According to HSE06, N on B's site next to O on N's site in h-BN in P63/mmc (at the measured lattice, charge 0, Cs symmetry) has a mean O–B distance (defect O to 2 B neighbours) of 1.375 Å and an average distance between the defect N atom and 2 neighboring N atoms of 1.395 Å.